Simulation summary

Compound	Case	Theory	Remark	Result
a free-standing (111) film of 2 cation layers cut from monoclinic (P21/c) ZrO2	bare	r2SCAN+rVV10	not checked against measurements	average bond length d_avg of surface O coordinated to 2 metal atoms 2.01 Å; mean Bader charge of 2-coordinate oxygen at the surface -1.27 e; average bond length d_avg of surface O coordinated to 3 metal atoms 2.15 Å; mean Bader charge of 3-coordinate oxygen at the surface -1.33 e; average bond length d_avg of surface O coordinated to 4 metal atoms 2.21 Å; mean Bader charge of 4-coordinate oxygen at the surface -1.34 e
freestanding (110)-oriented HfO2 thin film 10 cation layers thick, cut from the ferroelectric orthorhombic Pca2_1 phase	bulk P ∥ c, clean slab	r2SCAN+rVV10	not checked against measurements	average bond length d_avg of surface O coordinated to 2 metal atoms 2.00 Å; mean Bader charge of 2-coordinate oxygen at the surface -1.26 e; average bond length d_avg of surface O coordinated to 3 metal atoms 2.10 Å; mean Bader charge of 3-coordinate oxygen at the surface -1.31 e
freestanding (101)-oriented Hf0.5Zr0.5O2 thin film 8 cation layers thick, cut from the ferroelectric orthorhombic Pca2_1 phase	[001] polar axis, alternating Hf/Zr cation planes, OH⁻ adsorption on the positive face and H⁺ adsorption on the negative face, 3 of each per 74 Å² (1×2) cell	r2SCAN+rVV10	not checked against measurements	average M–O_2c bond length on the negative polar face 2.04 Å; average net Bader charge of O with 2 cation neighbors at the P− surface -1.30 e; average M–O_3c bond length on the negative polar face 2.15 Å; average net Bader charge of O with 3 cation neighbors at the P− surface -1.32 e; average M–OH distance for OH bridging 2 metal centers on the P− side 2.22 Å; average Bader charge q_B of OH bridging 2 cations on the negatively polarised face -0.71 e